First-principles data

[optB86b-vdW on r²SCAN geometries] V2N (space group P-31m), Cd on V's site (remark: not checked against measurements): solution energy (against bulk Cd and bulk V) = 4.31 eV
[r²SCAN+rVV10//rev-vdW-DF2] reaction Mo((CH3)3CN)2Cl* + Al(CH3)3Cl* → Mo((CH3)3CN)2(CH3)Cl* + Al(CH3)2Cl* on Mo(110) (remark: this method puts whole depositions too far uphill; a pose with a barely broken bond is lower; a ligand is bound by another atom than usual): reaction energy (each species adsorbed separately) = -1.24 eV
[r²SCAN on r²SCAN+rVV10 geometries] bare AlN(10-10), O atom (in C6O5W; bonded to C; 5.2 Å above the adsorbate-free surface's top heavy atom; one of 2 alike) of reacted W(CO)6 (split into C6O5W (on Al and N) and O (on Al)), coverage 1.08 per nm² (remark: other products may be lower): Bader charge of O (ground state) = -1.14 e, Bader charge of O (with the core hole, counting its charge) = -0.68 e, adsorbate's gain of Bader electrons with the core hole (which overstates the charge transfer) = 0.29, range of the initial-state O 1s shifts over the like atoms (highest less lowest) = 0.21 eV
[LAK on r²SCAN geometries] Se-doped InAlP2 (P4̅m2), 6.25% Se_P, 1.4×10²¹ cm⁻³, ordered alloy, periodic array of neutral dopants, at the undoped r2SCAN lattice, no spin-orbit coupling (remark: not checked against measurements): band velocity relative to the undoped band's (corrected for the array's band folding, at the Fermi surface) = 1.02, spectral weight kept by the unfolded band (at the Fermi surface) = 94 %, share of the band on Se (at the Fermi surface) = 3.4 %, share of the band on the replaced atom before doping (at the Fermi surface) = 2.2 %
[rev-vdW-DF2] P adatom on the ferromagnetic Ni(111) surface, 2.1 P atoms/nm², most stable site: largest displacement of a host atom = 0.06 Å, strain energy of the host lattice = 0.05 eV
[DD-PBE0 on HSE06 geometries] GaAs (gallium arsenide), complex of Ga on the As site and H in an interstitial position, charge 0, spin 1/2, about Cs symmetry, nucleus: Ga with 4 As at 2.45 to 2.46 Å, 6.08 Å from the atom with the most spin (remark: the isotropic part lacks core polarization): isotropic ⁶⁹Ga hyperfine coupling a = 31.9 MHz, axial ⁶⁹Ga hyperfine coupling b (A∥ = a + 2b) = 7.16 MHz
[ωB97M-V/SMD//B3LYP-D4 with 12 explicit outer waters] the aqueous equilibrium [Ir(H2O)6]³⁺ + C2H7NO ⇌ [Ir(C2H7NO)(H2O)4]³⁺ + 2 H2O, ligand, in any protonation state: ethanolamine (remark: this method missed its lab check; the method's mean absolute error on like measurements is 2.5 log units): log10 of the binding constant at 25 °C = 11.9, standard Gibbs energy of reaction at 25 °C = -68.2 kJ/mol
[ωB97M-V/SMD//B3LYP-D4 with no outer waters] neutral complex [Hg(C2H3O2)(OH)(H2O)2] in water, distorted seesaw, singlet, ligand bound by 1 carboxyl O; ligand, in any protonation state: acetate: Wiberg bond order from Hg to the ligand's carboxyl O = 0.33, Wiberg bond order from Hg to hydroxide = 0.46
[transition-state theory on HSE06-D3(BJ)//r²SCAN+rVV10] β-phase Si3N4(0001) with mixed surface termination, 6.0 NH2 plus 6.0 NH per nm², etch step (*N)2(*NH)Si(NH2) + HI(g) → (*N)2(*NH)SiI + NH3(g) (HI replacing NH2), 1.50 nm² cell (remark: r2SCAN+rVV10 missed its lab check on barriers; a higher saddle may lie on the way; the saddle covers only a later part of the step; the saddle may be that of another motion): log10 of the rate constant of crossing the barrier in s⁻¹ (from the adsorbed state, 25 °C) = -20.7, log10 of the rate constant of crossing the barrier in s⁻¹ (from the adsorbed state, 250 °C) = -5.9, log10 of the rate constant of crossing the barrier in s⁻¹ (from the adsorbed state, 600 °C) = 2.1
[PBEsol] clean Si(001)-2×1, band of the wag of GeH2 bonded to two Ge (one mode per cell) at the reacting site after the step Ge2H6(g) → Ge2H5* + H* (at the two atoms of one dimer (bare Si and bare Ge)), 2.4 nm² cell (remark: not checked against measurements; the product may have lower forms; rough, from few k-points): infrared intensity (per cell, summed over both in-plane directions) = 550 km/mol
[r2SCAN] amorphous indium gallium zinc oxide with an atomic ratio of In:Ga:Zn = 2:1:1, O atom (bonded to 2 In, 1 Ga and 1 Zn; 3.24 Å from the defect) at an O vacancy holding one H (charge +1; as H on metal; the missing O was bonded to 1 In, 2 Ga and 1 Zn; nearest metals Ga at 1.8 Å, Zn at 1.8 Å, In at 2.2 Å, Ga at 2.9 Å and In at 3.7 Å) (remark: not checked against measurements; a learned potential made the glass; without the cell's charged background, about 0.2 eV higher per unit of positive charge; with the core hole its sign may differ): initial-state O 1s binding-energy shift (relative to its element's mean in the defect-free film) = 0.23 eV, initial-state O 1s binding-energy shift (relative to the same atom without the defect) = -0.27 eV
[B3LYP-D4/C-PCM with no outer waters] aqueous [Pb(C2O4)(OH)(H2O)]⁻, distorted seesaw, singlet, ligand bound by 2 carboxyl O; ligand, in any protonation state: oxalate: shortest bond length from Pb to the ligand's carboxyl O = 2.423 Å, longest bond length from Pb to the ligand's carboxyl O = 2.433 Å, bond length from Pb to hydroxide = 2.240 Å, bond length from Pb to water = 2.784 Å